Simulation summary

According to r2SCAN+rVV10, KZnAs (potassium zinc arsenide) [P6₃/mmc] has a density of 3.88 g/cc, a signed distance to the hull of all other phases (positive above) of -101 meV per atom and a cohesive energy Ec of 2.48 eV atom⁻¹.